## α-Al2O3, Zn_Al–F_O pair, charge 0
r²SCAN results
remark: such values missed their lab check, which had only other elements
Al 2p XPS binding energy shift from the pristine host (initial-state approximation, one atom 2.2 Å away from the defect center): 0.34 eV
Al 2p XPS binding energy shift from the pristine host (initial-state approximation, one atom 2.3 Å away from the defect center): 0.13 eV
Al 2p XPS binding energy shift from the pristine host (initial-state approximation, one atom 2.8 Å away from the defect center): 0.38 eV

## AlN, N_i–B_Al pair, charge +3
r²SCAN results
remark: such values missed their lab check, which had only other elements
Al 2p XPS binding energy shift from the pristine host (initial-state approximation, one atom 3.1 Å away from the defect center): 1.90 eV
ΔEB(Al 2p) relative to the perfect crystal (initial state, mean of 4 atoms 3.2 Å from the defect centre, 3rd highest value among 3 kinds of site there): 1.37 eV
Al 2p BE shift vs. defect-free bulk in the initial-state approximation (single atom 3.2 Å from the defect centre, 2nd highest in value of 3 environments at this distance): 1.65 eV
Al 2p EB(defective) − EB(pristine), initial state only, 2-atom average for the highest-valued of 3 kinds of site at 3.2 Å from the defect centre: 2.09 eV
Al 2p XPS binding energy shift from the pristine host (initial-state approximation, one atom 3.3 Å away from the defect center): 1.65 eV
Al 2p XPS binding energy shift from the pristine host (initial-state approximation, one atom 3.4 Å away from the defect center): 1.42 eV